{"compound": "GaY8Sb3Te4", "space_group": "R-3m", "system": "neutral missing Te atom (site 2 of 2), 32 atoms per supercell, pure elements as reference", "method": "DFT-PBEsol", "defect formation energy [eV]": 3.86}